compound, symmetry, case, functional, result
Ti2Nb2WRu3, "P4mm, #99", -, rMS-RPBEl, volume 15.5 Å³ per atom
ordered Cs0.5K1.5S, "P-4m2, #115", in the CsRb3S2 lattice, DFT (PBEsol), electron effective mass 0.35 electron masses
ordered Sr0.5Ca0.5HfO3, "I-42m, #121", -, DFT (PBEsol), computed band gap 4.19 eV
SnHg3Se4, "I-42m, #121", +2% [100] uniaxial strain, MACE-MPA-0 (machine-learned potential), "energy relative to the unstrained cell 0.348 meV/atom; uniaxial stress, positive in tension 0.231 GPa"